crystal; space group; functional; remark; energy of mixing from In2Se5 and In2S5 in the C2/m structure [meV/atom]
In2Se3S2; Cm, no. 8; rev-vdW-DF2; doubtful: the cell and its end members may not have kept one structure; 24.10